When IrAg2Zn8 in Immm is calculated with SevenNet-0 (machine-learned potential) (remark: doubtful: it relaxed to a cell whose proportions differ from the given one's by over 8%), the V/N is 15.5 Å³ per atom.
When Co6Ga5Al in Cmmm, no. 65 is calculated with GGA-PBEsol, the lowest zone-centre optic mode frequency (negative when imaginary) is 116.5 cm⁻¹.
We ran r²SCAN on O_i (q = 0) in ScZn2SbO6 in R3, no. 146 (40-atom supercell, referenced to the pure elements) and found that its E_form is 1.94 eV.
When a (001)-oriented gamma-TaNO surface (thickness t = 19.2 Å) is calculated with GGA-PBEsol, the surface energy per unit area is 1.26 J/m^2.
When a (110)-oriented ordered Mg0.5Cd0.5Te surface in Pmc2_1, no. 26 (thickness t = 15.8 Å) is calculated with HSE, the E_vac − E_CBM is 3.53 eV.
When a (10-10)-oriented Ta2Co3Si surface in P6_3/mmc, no. 194 (thickness t = 4.2 Å) is calculated with HISS, the near-Fermi-level density of states (DOS, window half-width ≈ 0.2 eV) is 0.501 states/eV per atom.
When Mg3AuZn2 in P4/mmm, no. 123 is calculated with GGA-PBEsol, the near-Fermi-level density of states (DOS, window half-width ≈ 0.4 eV) is 0.292 states/eV per atom.
When a neutral N vacancy (next to 2 Ti and 4 Zr) in Zr2TiN2 in C2/m (30-atom cell) is calculated with r²SCAN, the average nearest-neighbor outward relaxation at the defect site is 0.043 Å and the maximum displacement of a host atom from its unrelaxed position is 0.174 Å.
When Ta substituting for V in CaV2O5 in Pmmn (1 in 8) is calculated with r²SCAN+rVV10 (remark: doubtful: the moment doesn't fit the electron count, so bands are partly filled on this k-mesh), the total magnetic moment per cell is 1.117 μB and the largest local spin magnetic moment μ_spin is 0.998 μB.
We ran GGA-PBEsol on Co5PdNi6 in Cmmm, no. 65 and found that its longitudinal wave speed cL in a polycrystal is 6.264 km/s, its transverse wave speed cT in a polycrystalline solid is 3.398 km/s and its ΘD (elastic) is 510.6 K.
We ran HSE on a (110)-oriented MgYAuCu surface in F-43m, no. 216 (thickness t = 4.7 Å) and found that its computed Eg is 0.00 eV.
When a (101)-oriented Sc4HfCu5 surface in P4/mmm, no. 123 (thickness t = 9.4 Å) is calculated with r²SCAN, the near-Fermi-level density of states (DOS, window half-width ≈ 0.2 eV) is 0.873 states/eV per atom.
When a (110)-oriented MgY3Pd2CuAl2 surface in Amm2, no. 38 (thickness t = 5.7 Å) is calculated with PET-MAD-S 1.6 (machine-learned potential), the surface energy per unit area is 1.47 J/m^2.
When ordered Ba0.5Sr1.5MgSi2O7 in Cm, no. 8 is calculated with GGA-PBEsol, the mixing energy relative to Ba2MgSi2O7 and Sr2MgSi2O7 in the P-421m structure is 0.847 meV atom⁻¹.
When a (11-20)-oriented ordered In0.6Al0.4P0.6Sb0.4 surface in R3m, no. 160 (thickness t = 4.2 Å) is calculated with HSEsol, the E_vac − E_CBM is 3.57 eV.
We ran BLYP on Ag_Zn (site 2 of 2) in ordered Cd0.25Hg0.25Zn0.5Te in R3m, no. 160 (on 1 of 8 sublattice sites) (remark: doubtful: it includes the strain energy of another functional's geometry) and found that its energy of substitution is 1.02 eV.
When Sc4B7C in Pmm2, no. 25 (middle dopant pair) is calculated with r²SCAN, the shortest C···C pair distance d_min is 3.090 Å.
When Au_Rh (site 4 of 5) in VFeRh14 in P4/mmm, no. 123 (on 1 of 28 sublattice sites) is calculated with GGA-PBEsol, the cell parameter a is 5.349 Å, the c lattice constant is 7.520 Å, the average distance from the dopant site to its 12 nearest neighbors is 2.697 Å and the volume change per atom is 0.830 %.
We ran r²SCAN on FeNi5Pt8In2 in Fmmm, no. 69 and found that its volumetric mass density is 15.55 g/cm^3, its avg. NN distance rNN is 2.636 Å, its cell parameter a is 7.427 Å, its b lattice parameter is 7.871 Å, its c lattice constant is 15.63 Å and its average distance from Fe to its 12 nearest neighbors is 2.675 Å.
We ran HSE on the (110) surface of Tl3In2I5 in C2/m (9.2 Å film) and found that its avg. NN distance rNN is 3.277 Å, its separation of the film's two opposite outermost atomic planes is 8.162 Å and its smallest interatomic separation is 3.136 Å.
When a (11-20)-oriented Pt2AgCu4 surface in R3m, no. 160 (thickness t = 5.4 Å) is calculated with HSE, the workfunction is 4.51 eV.
We ran DFT-LDA on Va_P (q = 0) (site 1 of 2) in ordered Rb0.5K1.5AuP in Pm, no. 6 (calculated in a cell of 32 atoms) and found that its computed largest energy gap near the Fermi level is 0.794 eV and its computed energy gap between occupied and unoccupied states is 0.000 eV.
When AgAu3O6 in P1, no. 1 is calculated with SevenNet-l3i5 (machine-learned potential), the formation energy is -0.03 eV per atom.
We ran r²SCAN on a (11-20)-oriented ordered Ge0.5Si2.5C surface in P3m1, no. 156 (thickness t = 6.7 Å) and found that its E_vac − E_CBM is 4.58 eV.